Computed values

| Crystal | System | Method | Remark | Barrier height from the adsorbed reactant to the transition state [eV] | Ea,app (from the gas-phase reactant) [eV] | ETS(covered) − ETS(clean), both relative to the gas phase [eV] |
|---|---|---|---|---|---|---|
| the reaction Ir(CH2CHCH2)3* → Ir(CH2CHCH2)2(CH2CCH2)* + H* on Ir(211) precovered with 2.2 CH2CHCH2 per nm² | 1.82 nm² cell | r2SCAN+rVV10//rev-vdW-DF2 | the same calculation in rev-vdW-DF2 missed its lab check on clean surfaces' barriers | 0.92 | -2.41 | 2.72 |
| the reaction AlH3(N(CH3)3)* → AlH2(N(CH3)3)* + H* on Al-terminated RuAl(100) precovered with 7.4 CO per nm² | 1.07 nm² cell | rev-vdW-DF2 | this method missed its lab check on clean surfaces' barriers | 1.12 | -1.35 | -0.12 |